Computed values

Q: What does r2SCAN give for Mg2LaAs2 (space group P-3m1)?
A: The phonon-induced electrical resistivity parallel to the basal plane at 300 K is 45.13 micro-ohm cm, the c-axis ρ_e-ph at 300 K is 795.0 micro-ohm cm, the dimensionless electron–phonon coupling λ_el-ph is 0.509 and the electron mean free path λ (300 K) is 3.800 nm.

Task: estimate the r2SCAN result for Zr2Hf2CN3 (space group P4mm).
Answer: phonon-induced electrical resistivity parallel to the basal plane at 300 K 16.99 micro-ohm cm, c-axis ρ_e-ph at 300 K 29.50 micro-ohm cm, dimensionless electron–phonon coupling λ_el-ph 0.751 and electron mean free path λ (300 K) 4.976 nm

Q: What does r2SCAN give for intermetallic Zr2Al (space group I4/mmm)?
A: The phonon-induced electrical resistivity parallel to the basal plane at 300 K is 28.11 micro-ohm cm, the c-axis ρ_e-ph at 300 K is 44.13 micro-ohm cm, the dimensionless electron–phonon coupling λ_el-ph is 0.578 and the electron mean free path λ (300 K) is 4.082 nm.
In the lab, Zr2Al (phase not stated) shows a resistivity of 80 μΩ cm (293 K).

Q: What does r2SCAN give for hafnium nickel silicide (Hf4NiSi) (space group I422)?
A: The phonon-induced electrical resistivity parallel to the basal plane at 300 K is 139.2 micro-ohm cm, the c-axis ρ_e-ph at 300 K is 69.84 micro-ohm cm, the dimensionless electron–phonon coupling λ_el-ph is 0.858 and the electron mean free path λ (300 K) is 1.720 nm.

Q: What does PBEsol give for ScTiAuGa (space group P4mm) (on the lattice of ScTiIrGa)?
A: The phonon-induced electrical resistivity parallel to the basal plane at 300 K is 32.34 micro-ohm cm, the c-axis ρ_e-ph at 300 K is 50.90 micro-ohm cm, the dimensionless electron–phonon coupling λ_el-ph is 0.422 and the electron mean free path λ (300 K) is 3.555 nm.

Q: What does PBEsol give for Cu2SrGeSi (space group I4mm) (on the lattice of SrAg2GeSi)?
A: The phonon-induced electrical resistivity parallel to the basal plane at 300 K is 22.35 micro-ohm cm, the c-axis ρ_e-ph at 300 K is 13.08 micro-ohm cm, the dimensionless electron–phonon coupling λ_el-ph is 0.450 and the electron mean free path λ (300 K) is 7.867 nm.

Task: estimate the r2SCAN result for Nb3Mo2 (space group I4/mmm).
Answer: phonon-induced electrical resistivity parallel to the basal plane at 300 K 5.926 micro-ohm cm, c-axis ρ_e-ph at 300 K 8.365 micro-ohm cm, dimensionless electron–phonon coupling λ_el-ph 0.340 and electron mean free path λ (300 K) 11.30 nm
Measurements on Nb0.6Mo0.4 (alloy, bcc, Im-3m) find an electron–phonon coupling constant of 0.41 (by McMillan's formula).

Task: estimate the r2SCAN result for zirconium platinum germanide (ZrPtGe2) (space group P4/nmm).
Answer: phonon-induced electrical resistivity parallel to the basal plane at 300 K 32.24 micro-ohm cm, c-axis ρ_e-ph at 300 K 61.82 micro-ohm cm, dimensionless electron–phonon coupling λ_el-ph 0.702 and electron mean free path λ (300 K) 4.353 nm

Q: What does PBEsol give for HfNbCN (space group R3m)?
A: The phonon-induced electrical resistivity parallel to the basal plane at 300 K is 21.36 micro-ohm cm, the c-axis ρ_e-ph at 300 K is 32.77 micro-ohm cm, the dimensionless electron–phonon coupling λ_el-ph is 0.749 and the electron mean free path λ (300 K) is 3.902 nm.

Task: estimate the r2SCAN result for HfPd2Mg (space group P63/mmc).
Answer: phonon-induced electrical resistivity parallel to the basal plane at 300 K 22.73 micro-ohm cm, c-axis ρ_e-ph at 300 K 18.25 micro-ohm cm, dimensionless electron–phonon coupling λ_el-ph 0.377 and electron mean free path λ (300 K) 6.746 nm

Q: What does r2SCAN give for intermetallic BaPt2Zn2 (space group I4/mmm)?
A: The phonon-induced electrical resistivity parallel to the basal plane at 300 K is 16.24 micro-ohm cm, the c-axis ρ_e-ph at 300 K is 19.48 micro-ohm cm, the dimensionless electron–phonon coupling λ_el-ph is 0.258 and the electron mean free path λ (300 K) is 11.64 nm.

Task: estimate the PBEsol result for lanthanum tin germanide (LaSn2Ge2) (space group P-3m1).
Answer: phonon-induced electrical resistivity parallel to the basal plane at 300 K 48.84 micro-ohm cm, c-axis ρ_e-ph at 300 K 62.89 micro-ohm cm, dimensionless electron–phonon coupling λ_el-ph 1.094 and electron mean free path λ (300 K) 2.759 nm